Simulation summary

* Cu₂FeSSe₂ (P3m1), uniaxial [112̄0] strain of -1%: PBEsol net spin moment 0.30 μB per atom
* WN₂ (Fd3̄m): PBE (remark: doubtful) static dielectric constant κ 30.6
* SnGeSi₂O₈ (Cmm2): PBEsol longest Sn–neighbour distance in the first coordination sphere 2.024 Å
* FePd₆Au (P4/mmm), biaxially strained by +1% in the (110) plane: PBEsol net spin moment 0.59 μB per atom
* TiNb₃Co₄ (P4/mmm), biaxially strained by -1% in the (001) plane: LDA calculated bandgap energy 0.00 eV
* Rb₂MoHgF₆ (Fm3̄m): PBEsol calculated bandgap energy 0.00 eV
* Li₂IrGa (F4̄3m): optB86b-vdW calculated bandgap energy 0.00 eV
* InGaAsSb (Pmm2): PBEsol a 4.287 Å, lattice parameter b 4.327 Å, c-axis lattice parameter 6.124 Å, theoretical density 5.573 g/cm3, mean NN distance 2.582 Å, minimum distance from In to its nearest neighbors 2.646 Å
* In₂Ga₆Se₅S₃ (P3m1): r²SCAN+D3(BJ) atomic volume 24.5 Å3/atom
* ZrTiAs2 (P3m1), P3m1 order with 23% unlike pairs: BLYP N(E) within ~0.4 eV of E_F 0.554 states/eV per atom, configurational energy relative to the ordered P6̄m2 structure containing 27% unlike pairs 0.888 meV per atom
* BaCaTi2O6 (Fm-3m): LDA atomic volume 11.7 Å3/atom
* Li5CdAg6Sn4 (Fmm2), -2% uniaxial strain along [001]: CHGNet 0.3.0 (machine-learned potential) atomic volume 18.8 Å3/atom
* Cs2PbO3 (Cmcm), +1% biaxial strain in the (001) plane: PBEsol E_strained − E_unstrained 0.932 meV per atom, half-trace of the in-plane stress tensor (compression negative) 0.833 GPa
* WCrP₂Cl₂ (P6̄m2), under 0.5 GPa: rev-vdW-DF2 a 2.956 Å, c-axis lattice parameter 12.79 Å, theoretical density 6.324 g/cm3, mean NN distance 2.441 Å, minimum distance from Cl to its nearest neighbors 2.524 Å, longest Cl–neighbour distance in the first coordination sphere 2.524 Å
* Ge3Si (P3m1): PET-OMat-S (machine-learned potential) atomic volume 22.9 Å3/atom
* Zr3TiO8 (C222), -2.25% biaxial strain in the (100) plane: r²SCANh calculated lowest direct band-gap energy E_dir 4.200 eV
* YAlO₃ (R32), under 8 GPa: HSE06 calculated lowest direct band-gap energy E_dir 6.116 eV
* MoSSe (P-3m1): GW (G₀W₀@PBE) (remark: doubtful) calculated lowest direct band-gap energy E_dir 1.993 eV
* rock-salt TaC: optB86b-vdW (remark: without LO-TO splitting) highest-frequency Γ mode without LO–TO splitting 551 1/cm
* Mg₂CdZnTe₄ (Pm), Pm ordered phase, 62% dissimilar pairs: PET-OMAD-S (machine-learned potential) atomic volume 32.2 Å3/atom
* Ga6N5P (Cm), +3% biaxial strain in the (001) plane: PBEsol E_strained − E_unstrained 19.75 meV per atom, half-trace of the in-plane stress tensor (compression negative) 8.120 GPa
* InGa₂N₃ (P6₃mc), biaxially strained by -1.5% in the (0001) plane, cell otherwise fixed: PBE CBM effective mass 0.08 m_0
* Nb₆WC₂O₅ (P3m1): PBE N(E) within ~0.4 eV of E_F 0.335 states/eV per atom
* ScNbN₂I₂ (P6̄m2), uniaxial [0001] strain of -1.5%: PBE+D3(BJ) N(E) within ~0.2 eV of E_F 0.583 states/eV per atom, E_strained − E_unstrained 0.875 meV per atom, uniaxial stress (+ tensile, − compressive) -0.917 GPa